Calculated properties

- Y<sub>5</sub>In<sub>2</sub>O<sub>2</sub> in Imma, no. 74: r²SCAN, harmonic lowest optical phonon at Γ (negative if imaginary) by r2SCAN 48 cm⁻¹, highest phonon at Γ without the LO shift by r2SCAN 463 cm⁻¹, lowest phonon among the waves that double the cell (negative if imaginary) by r2SCAN 33 cm⁻¹, most imaginary phonon (negative, or 0 if there is none) by r2SCAN 0 cm⁻¹, top of the phonon spectrum by r2SCAN 463 cm⁻¹, mean phonon frequency by r2SCAN 175 cm⁻¹